Calculated properties

GeO4Si in I41md, +3% biaxial strain in the (001) plane, other dimensions held by r²SCAN -> calculated Eg (direct) 3.411 eV